[DFT (r2SCAN)] Y2Rh3Ir3B4 [#10]: optical absorption per unit volume of a small spherical particle in water between 400 and 700 nm = 16 μm²/μm³, optical absorption per unit volume of a small spherical particle in water between 700 and 1350 nm = 4.0 μm²/μm³
[DFT (r2SCAN)] Cu2GeTeSe2 [Imm2]: optical absorption per unit volume of a small spherical particle in water between 400 and 700 nm = 10 μm²/μm³, optical absorption per unit volume of a small spherical particle in water between 700 and 1350 nm = 5.1 μm²/μm³
[DFT (r2SCAN)] V2WRu [#123]: optical absorption per unit volume of a small spherical particle in water between 400 and 700 nm = 8.6 μm²/μm³, optical absorption per unit volume of a small spherical particle in water between 700 and 1350 nm = 3.6 μm²/μm³
[DFT (r2SCAN)] Ba2Sn3 [#64]: optical absorption per unit volume of a small spherical particle in water between 400 and 700 nm = 15 μm²/μm³, optical absorption per unit volume of a small spherical particle in water between 700 and 1350 nm = 4.1 μm²/μm³
[DFT (r2SCAN)] SrTaO3 [#127]: optical absorption per unit volume of a small spherical particle in water between 400 and 700 nm = 31 μm²/μm³, optical absorption per unit volume of a small spherical particle in water between 700 and 1350 nm = 37 μm²/μm³
[DFT (r2SCAN)] SrPtAu [#74]: optical absorption per unit volume of a small spherical particle in water between 400 and 700 nm = 21 μm²/μm³, optical absorption per unit volume of a small spherical particle in water between 700 and 1350 nm = 4.4 μm²/μm³
[DFT (r2SCAN)] ScZrAg6 [#25]: optical absorption per unit volume of a small spherical particle in water between 400 and 700 nm = 23 μm²/μm³, optical absorption per unit volume of a small spherical particle in water between 700 and 1350 nm = 5.9 μm²/μm³
[DFT (r2SCAN)] Y2ZrIr4Ga3 [#115]: optical absorption per unit volume of a small spherical particle in water between 400 and 700 nm = 13 μm²/μm³, optical absorption per unit volume of a small spherical particle in water between 700 and 1350 nm = 5.4 μm²/μm³
[DFT (r2SCAN)] Sr2MgIr4Ga3 [#115]: optical absorption per unit volume of a small spherical particle in water between 400 and 700 nm = 16 μm²/μm³, optical absorption per unit volume of a small spherical particle in water between 700 and 1350 nm = 5.8 μm²/μm³
[r2SCAN+rVV10] BaAgAs2 [#63]: optical absorption per unit volume of a small spherical particle in water between 400 and 700 nm = 22 μm²/μm³, optical absorption per unit volume of a small spherical particle in water between 700 and 1350 nm = 7.5 μm²/μm³
[DFT (r2SCAN)] SrRhInSn [R3m]: optical absorption per unit volume of a small spherical particle in water between 400 and 700 nm = 28 μm²/μm³, optical absorption per unit volume of a small spherical particle in water between 700 and 1350 nm = 8.5 μm²/μm³
[DFT (r2SCAN)] NdRu4B4 [#142]: optical absorption per unit volume of a small spherical particle in water between 400 and 700 nm = 12 μm²/μm³, optical absorption per unit volume of a small spherical particle in water between 700 and 1350 nm = 3.4 μm²/μm³